fluorinated α-Al2O3 (0001) surface with 15.3 bridging F/nm², after uptake of 5.8 HF/nm², simulation cell with a 1.37 nm² cross-section parallel to the surface by r²SCAN+rVV10 (remark: a rebuilt layer, which a real surface needn't reach) => shift of the vacuum level from the unmodified surface (against the potential deep in the slab) 0.19 eV